Simulation summary

- (NH2 + H)/AlN(10-10) at full coverage (one NH2 atop each surface Al, one H atop each surface N), band of the Al-N stretch of NH2 bonded to Al (2 modes per cell) at the reacting site before the step N-H* + SiMe3(NMe2) → N-SiMe3* + HNMe2, supercell cross-section 0.9 nm²: rev-vdW-DF2 mean bond distance of the stretching bonds 1.844 Å
- gallium(III) arsenide (GaAs) (F-43m), H_i at the Ga core of the full 60° dislocation, Burgers vector 1/2⟨110⟩, line along ⟨110⟩, glide plane (111), core structure: glide set, with a 5/7 ring and a single period, one defect per 16.0 Å of line: r2SCAN nearest-neighbor distance of H in bulk, q = +1 1.54 Å, Löwdin atomic charge on H in the bulk (q = +1) -0.03 e